First-principles data

crystal & case & theory & remark & Ru 3d5/2 binding energy (referenced to the Fermi level, calibrated to one measured line) [eV] & Ru 3d5/2 binding energy shift relative to the substrate peak [eV] & Ru 3d5/2 BE shift from the substrate line (initial-state part only) [eV] & final-state contribution to the Ru 3d5/2 core-level shift relative to the substrate peak [eV] \\
\hline
Ru(0001), with a quarter layer of O in hcp hollows (2×2) & surface Ru atom (bonded to O and 9 Ru, and to 2 C and W of the adsorbate; 0.9 Å below the adsorbate-free surface's top heavy atom; one of 3 alike) beside intact adsorbed W(CO)6, coverage 0.99 per nm² & r2SCAN ΔSCF on r2SCAN+rVV10 geometries & its lab check passed, but had no case like this; at best metastable, as a reacted form is lower & 280.16 & 0.17 & 0.21 & -0.04 \\